## Pd4Au3Ag (C2/m), +3% biaxial strain in the (100) plane
PBE results
d_max from Pd to its first coordination shell: 2.956 Å
out-of-plane strain ε⊥ for the (100) orientation: -3.808 %